Calculated properties

hexagonal Hf [P63/mmc], vacancy-mediated migration of Sc, on Hf's site, paired with a vacancy of Hf by r²SCAN → magnetic moment of Sc (in the lowest state) 0 μB, relaxation volume (in the lowest state) -6.9 Å³, shortest Sc-Hf distance (in the lowest state) 3.12 Å